Compound, Space group, Method, Result, lab value
CaTiN2, "I-42d, No. 122", HSE06, theoretical direct gap Eg^dir 3.86 eV; ρ 3.37 g/cm^3; E_hull (compound itself excluded from the hull) 81 meV per atom, -
Cd4InGaAs2S4, "Cm, No. 8", HSE06, theoretical direct gap Eg^dir 1.18 eV; theoretical E_gap with SO coupling 1.15 eV, -
Ag2In2TeS3, "C2, No. 5", HSE06, theoretical direct gap Eg^dir 1.32 eV, -
BaSnP2, "I-42d, No. 122", HSE06+D3, theoretical direct gap Eg^dir 1.54 eV; ρ 4.83 g/cm^3; E_hull (compound itself excluded from the hull) 79 meV per atom, -
YZrONS, P3m1, r2SCAN, theoretical direct gap Eg^dir 3.07 eV, -
MgCd2Sb6, F222, HSE06, theoretical direct gap Eg^dir 0.69 eV, -
K2Ag2US4, "C2/m, No. 12", HSE06, theoretical direct gap Eg^dir 2.44 eV; theoretical E_gap with SO coupling 2.11 eV, -
MgIn4P4Te, "R3m, No. 160", HSE06, theoretical direct gap Eg^dir 1.21 eV, -
calcium metagermanate garnet, -, HSE06, theoretical direct gap Eg^dir 4.65 eV; theoretical E_gap with SO coupling 4.58 eV, -
CrVF4, C2/m, r²SCAN+U, theoretical direct gap Eg^dir 1.84 eV, -
PbSc2O4, Pnma, B3LYP, theoretical direct gap Eg^dir 4.46 eV; theoretical E_gap with SO coupling 3.68 eV; ρ 6.53 g/cm^3; E_hull (compound itself excluded from the hull) 118 meV per atom, -
indium pyrosilicate (In2Si2O7), "P2_1/c, No. 14", r²SCANh, theoretical direct gap Eg^dir 4.60 eV; ρ 5.10 g/cm^3; E_hull (compound itself excluded from the hull) -25 meV per atom, In2Si2O7 (C2/m): density = 5112 kg/m³